formula  case  method  remark  electron affinity [eV]
GaIn3Al2Se6  nanosheet  PBE0@PBE  doubtful  3.41